{"compound": "tetragonal CaNbP", "space_group": "P4/nmm, no. 129", "method": "LDA", "calculated E_gap [eV]": 0.0}
{"compound": "trigonal PbAg₂Se₂", "space_group": "P3̄m1, no. 164", "method": "LDA", "elastic stiffness constant C44 [GPa]": 25.60, "Voigt-Reuss-Hill Poisson ratio ν_VRH": 0.376, "speed of sound (longitudinal, polycrystalline) [km/s]": 3.404, "transverse sound velocity vt of the polycrystalline aggregate [km/s]": 1.516, "θD from elastic constants [K]": 178.4}
{"compound": "tetragonal MoIr₂CuAl₄", "space_group": "P4mm, no. 99", "method": "LDA (VWN)", "N(E) within ~0.2 eV of EF [states/eV per atom]": 0.562, "max. atomic spin moment ms [μ_B]": 0.000}
{"compound": "trigonal Pt₉Al₂Sn", "space_group": "P3̄m1, no. 164", "method": "r2SCAN", "N(E) within ~0.4 eV of EF [states/eV per atom]": 0.516, "VRH shear modulus G [GPa]": 91.71, "E_VRH [GPa]": 244.0, "elastic stiffness constant C11 [GPa]": 369.1, "elastic stiffness constant C12 [GPa]": 179.4, "elastic stiffness constant C13 [GPa]": 171.1}
{"compound": "zinc silicate-III", "system": "-0.5% (010) biaxial strain", "method": "r2SCAN", "static dielectric constant": 6, "experiment": "unstrained Zn2SiO4 (willemite, R-3): static permittivity = 6.6 (ceramic, at microwave frequency)"}
{"compound": "rhombohedral FrKI₂", "space_group": "R3̄m, no. 166", "method": "r2SCAN", "harmonic mean of the directional hole effective masses [m0]": 1.238}
{"compound": "In2Al2PSb3", "space_group": "Pmm2", "method": "r2SCAN+D4", "cell volume per atom [A^3/atom]": 29}
{"compound": "hexagonal CaAuAs", "space_group": "P6₃mc, no. 186", "method": "rSCAN", "enthalpy of formation [eV per atom]": -1.0}